First-principles data

crystal & symmetry & case & functional & remark & surface energy [J/m^2] \\
\hline
(0001)-oriented corundum-type O₃Ti₂ surface & R-3c & film 6.9 angstroms in thickness & r2SCAN & - & 1.8 \\
(11-20)-oriented MoN₂Ti surface & P-6m2 & film 3.5 angstroms in thickness & MACE-MPA-0 (machine-learned potential) & - & 1.5 \\
TaW & Cmmm & (010) surface, 11.5 Å film & PBE & - & 2.7 \\
(100)-oriented ordered Ta₀.₄Nb₀.₆N surface & C2 & film 10.3 angstroms in thickness & TPSS & doubtful: it includes the strain energy of another functional's geometry & 3.3 \\